Calculated properties

Q: What does r²SCAN+rVV10 give for AgCl₆DyPb [P3̄1c, #163]?
A: The electron DOS effective mass is 2.0 mₑ, the Nc at room temperature is 7e+19 cm⁻³, the energy offset of the second conduction band from the first is 0.10 eV, the hole effective mass mh* is 2.1 mₑ, the valence-band density-of-states effective mass is 2.9 mₑ and the hole effective density of states (Nv) at room temperature is 1.3e+20 cm⁻³.

Q: What does r2SCAN give for Al₂Ga₄Sc₃ [C2/m, #12]?
A: The absorptive part of the interband relative permittivity at 3 eV is 19 and the absorptive part of the interband relative permittivity at 5 eV is 9.6.

Q: What does r2SCAN give for CuLi₄O₆W [C2, #5]?
A: The electron effective mass is 12.00 mₑ.

Task: estimate the r2SCAN result for AcK₃O₆Tl₂ [C2/m, #12].
Answer: n(Ac 6d) per atom summed over filled states 1.1, occupied Ac 6d band center relative to the valence band maximum -2.06 eV, n(Ac 5f) per atom summed over filled states 0.5, occupied Ac 5f band center relative to the valence band maximum -1.53 eV, n(O 2p) per atom summed over filled states 4.9 and occupied O 2p band center relative to the valence band maximum -1.28 eV

When ZnGeP2 (I-42d) is measured, the refractive index is 3.09 (chalcopyrite), the electronic permittivity is 10.07 (chalcopyrite) and the size of the birefringence is 0.04 (at 10600 nm).
Q: What does r²SCAN shifted to the HSE06 gap give for chalcopyrite zinc germanium phosphide?
A: The long-wavelength index of refraction is 3.16, the electronic dielectric constant is 9.96, the RI at 589 nm is 3.60, the static electronic birefringence is 0.022, the Δn at 589 nm is 0.054 and the direct optical absorption onset E_onset at 1 μm⁻¹ is 2.37 eV.

Task: estimate the r2SCAN result for B₂CaO₆Pd [R3̄, #148].
Answer: mean Bader effective charge QB of Ca 1.66 e, mean Bader effective charge QB of Pd 1.61 e, mean Bader effective charge QB of B 2.41 e and mean Bader effective charge QB of O -1.35 e

Task: estimate the r2SCAN result for Al₅Ni₆Ti [Immm, #71].
Answer: n(Ti 3d) per atom summed over filled states 2.9, occupied Ti 3d band center relative to the Fermi level -2.78 eV, n(Ni 3d) per atom summed over filled states 8.9, occupied Ni 3d band center relative to the Fermi level -2.48 eV, n(Al 3p) per atom summed over filled states 2.5 and occupied Al 3p band center relative to the Fermi level -4.35 eV

Task: estimate the r²SCAN+rVV10 result for AsCaIn₂ [Amm2, #38].
Answer: occupied As 4p band center relative to the Fermi level -2.66 eV